First-principles data

Crystal & Symmetry & Functional & Remark & Result \\
\hline
Hg$_2$MgSe$_2$S & Cmc2$_1$ & r2SCAN+rVV10 and r2SCAN & signs depend on the cell's orientation & piezoelectric matrix element e$_{15}$ (stress-charge form) -0.28 C/m²; piezoelectric matrix element e$_{24}$ (stress-charge form) -0.26 C/m²; piezoelectric matrix element e$_{31}$ (stress-charge form) -0.24 C/m²; piezoelectric matrix element e$_{32}$ (stress-charge form) -0.19 C/m²; piezoelectric matrix element e$_{33}$ (stress-charge form) 0.37 C/m² \\
trigonal bismuth(III) phosphate & - & r2SCAN meta-GGA & signs depend on the cell's orientation & piezoelectric matrix element e$_{11}$ (stress-charge form) -1.45 C/m²; piezoelectric matrix element e$_{14}$ (stress-charge form) -0.04 C/m² \\
NbTlOBr$_4$ & C2 & r2SCAN+rVV10 and r2SCAN & signs depend on the cell's orientation & piezoelectric matrix element e$_{34}$ (stress-charge form) 0.15 C/m²; piezoelectric matrix element e$_{36}$ (stress-charge form) -0.03 C/m² \\
ScTaSi2O8 & I-4m2 & r2SCAN meta-GGA & signs depend on the cell's orientation & piezoelectric matrix element e$_{15}$ (stress-charge form) 0.49 C/m²; piezoelectric matrix element e$_{31}$ (stress-charge form) 0.32 C/m² \\
AlGaSb$_2$ & P-4m2 & r2SCAN+rVV10 and r2SCAN & signs depend on the cell's orientation & piezoelectric matrix element e$_{15}$ (stress-charge form) 0.15 C/m²; piezoelectric matrix element e$_{31}$ (stress-charge form) 0.14 C/m² \\
Ga$_2$MnTe$_3$S & P1 & r2SCAN+rVV10 and PBEsol+U & signs depend on the cell's orientation & piezoelectric matrix element e$_{31}$ (stress-charge form) 0.03 C/m²; piezoelectric matrix element e$_{32}$ (stress-charge form) 0.04 C/m²; piezoelectric matrix element e$_{33}$ (stress-charge form) 0.03 C/m²; piezoelectric matrix element e$_{34}$ (stress-charge form) -0.03 C/m²; piezoelectric matrix element e$_{35}$ (stress-charge form) -0.01 C/m²; piezoelectric matrix element e$_{36}$ (stress-charge form) 0.08 C/m² \\
Bi$_4$Te$_3$S$_3$ & R3m & r2SCAN+rVV10 and r2SCAN & signs depend on the cell's orientation & piezoelectric matrix element e$_{15}$ (stress-charge form) 0.29 C/m²; piezoelectric matrix element e$_{22}$ (stress-charge form) 0.24 C/m²; piezoelectric matrix element e$_{31}$ (stress-charge form) 0.15 C/m²; piezoelectric matrix element e$_{33}$ (stress-charge form) 0.34 C/m² \\
FeNa$_4$O$_3$ & Cc & r2SCAN+U and HSE06 & signs depend on the cell's orientation & piezoelectric matrix element e$_{11}$ (stress-charge form) -0.55 C/m²; piezoelectric matrix element e$_{12}$ (stress-charge form) 0.23 C/m²; piezoelectric matrix element e$_{13}$ (stress-charge form) -0.25 C/m²; piezoelectric matrix element e$_{15}$ (stress-charge form) -0.15 C/m²; piezoelectric matrix element e$_{24}$ (stress-charge form) -0.05 C/m²; piezoelectric matrix element e$_{26}$ (stress-charge form) -0.01 C/m² \\